Calculated properties

Crystal; Functional; Remark; Result
P213 PtAl(111) on Fm-3m NiSi2(111); r2SCAN+rVV10; -; "separation work 3.50 J/m^2; closest atomic contact across the interface 2.42 Å; junction contact potential -0.05 eV"
hexagonal Nb2AlC(0001)/rhombohedral HgIn(10-14); r2SCAN+rVV10; -; "separation work 3.00 J/m^2; closest atomic contact across the interface 2.87 Å; junction contact potential 0.63 eV"
P63/mmc MoSe2(0001) on P63/mmc BN(0001); r2SCAN+rVV10; -; "separation work 0.35 J/m^2; closest atomic contact across the interface 3.48 Å; interfacial dipole energy 0.24 eV"
tetragonal MoO2(100)/monoclinic ZrO2(110); r2SCAN+rVV10; this method failed a lab check: work of separation; separation work 1.32 J/m^2
hexagonal BaAgP(10-10)/tetragonal ZrSiO4(110); r2SCAN+rVV10; -; "separation work 0.49 J/m^2; closest atomic contact across the interface 2.27 Å; interfacial dipole energy -0.49 eV"
bilayer MoCl3; r2SCAN+rVV10; -; "interfacial work of separation 0.219 J/m^2; shear stiffness 11.4 GPa/nm; interlayer gap measured between outermost atom centers 2.658 Å"
Cmcm CaPtO3(010) on P42/mnm MgF2(100); r2SCAN+rVV10; -; "separation work 1.28 J/m^2; closest atomic contact across the interface 1.95 Å; interfacial dipole energy -2.76 eV"
monoclinic NbTe2(20-1)/tetragonal RuO2(100); r2SCAN+rVV10; -; "separation work 0.34 J/m^2; closest atomic contact across the interface 2.79 Å; junction contact potential -0.83 eV"
Sn(100) bonded to Ta-terminated Ta2N(10−11) (ε-Fe2N structure); r2SCAN+rVV10; -; "ideal work of separation (W_sep) 3.20 J/m^2; interfacial work of adhesion (bounded above by 2γ of the metal) 1.19 J/m^2; wetting angle 0 degrees; separation between the metal and substrate slabs 1.67 Å"
hexagonal AgAlO2(10-10)/cubic MgO(100); r2SCAN+rVV10; -; "separation work 0.71 J/m^2; closest atomic contact across the interface 2.22 Å; interfacial dipole energy 0.01 eV"
Pt(111) bonded to Ta2O5(111) (B-type pentoxide structure); r2SCAN+rVV10; this method failed a lab check: a work of adhesion's change between two substrates; "ideal work of separation (W_sep) 1.02 J/m^2; interfacial work of adhesion (bounded above by 2γ of the metal) 1.02 J/m^2; wetting angle 121 degrees"
In(101) bonded to ZrSi2(001) (C49 structure); r2SCAN+rVV10; -; "ideal work of separation (W_sep) 1.41 J/m^2; interfacial work of adhesion (bounded above by 2γ of the metal) 1.03 J/m^2; wetting angle 0 degrees; separation between the metal and substrate slabs 2.09 Å"
rhombohedral CaSnO3(0001)/SiO2(101) (P41212); r2SCAN+rVV10; -; "separation work 0.51 J/m^2; closest atomic contact across the interface 2.23 Å; interfacial dipole energy -2.01 eV"
rhombohedral RbTmO2(0001)/cubic ZrOS(100); r2SCAN+rVV10; -; "separation work 0.50 J/m^2; closest atomic contact across the interface 2.70 Å; interfacial dipole energy -1.96 eV"
Fm-3m LaSb(100) on P63mc ZnO(10-10); r2SCAN+rVV10; this method failed a lab check: work of separation; separation work 1.13 J/m^2
cubic SrTl(111)/hexagonal Ti2AlN(0001); r2SCAN+rVV10; -; "separation work 2.64 J/m^2; closest atomic contact across the interface 2.91 Å; junction contact potential -1.47 eV"
cubic RuAl(110)/orthorhombic MoO3(100); r2SCAN+rVV10; this method failed a lab check: work of separation; separation work 1.39 J/m^2
cubic LuRh2(111)/hexagonal AlTi4N3(0001); r2SCAN+rVV10; -; "separation work 5.47 J/m^2; closest atomic contact across the interface 2.59 Å; junction contact potential 0.35 eV"
P4/mmm TiAl(110) on P-3m1 CaZn2As2(10-11); r2SCAN+rVV10; this method failed a lab check: work of separation; separation work 1.43 J/m^2
cubic LaTe(100)/rhombohedral LaAlO3(11-20); r2SCAN+rVV10; this method failed a lab check: work of separation; separation work 1.08 J/m^2
hexagonal Ti3Al(0001)/orthorhombic Ru5Si3(100); r2SCAN+rVV10; -; "separation work 5.16 J/m^2; closest atomic contact across the interface 2.30 Å; junction contact potential -0.30 eV"
R-3m CdCl2(0001) on Cm B4C(010); r2SCAN+rVV10; -; "separation work 0.17 J/m^2; closest atomic contact across the interface 3.13 Å; interfacial dipole energy -0.10 eV"
monoclinic Zn3Mo2O9(001)/hexagonal Li3N(10-10); r2SCAN+rVV10; -; "separation work 1.64 J/m^2; closest atomic contact across the interface 1.84 Å; interfacial dipole energy 1.40 eV"
orthorhombic Ta3N5(110)/tetragonal CaWO4(001); r2SCAN+rVV10; -; "separation work 0.95 J/m^2; closest atomic contact across the interface 2.03 Å; interfacial dipole energy 0.34 eV"